Task: estimate the LAK on r²SCAN geometries result for an O atom (bonded to 1 In, 1 Ga and 2 Zn; 3.15 Å from the defect) at an O vacancy holding two H (charge 0; as two H on metals; the missing O was bonded to 1 Ga and 2 Zn; nearest metals Zn at 1.5 Å, Zn at 2.7 Å, Zn at 2.8 Å, Zn at 3.5 Å and Ga at 3.5 Å) in amorphous InGaZnO4 (remark: such values missed their lab check; a learned potential made the glass; the structure isn't a minimum in HSE06; includes a lasting rearrangement of the glass).
Answer: C_Q (e²qQ/h) of ¹⁷O 4.31 MHz